Calculated properties

AgCl (silver monochloride) (space group F$\bar{4}$3m, cubic) by GW (G0W0@PBEsol) -> calculated E$_g$^dir 2.586 eV; vs experimental value: AgCl (Fm-3m): smallest direct gap 5.15 eV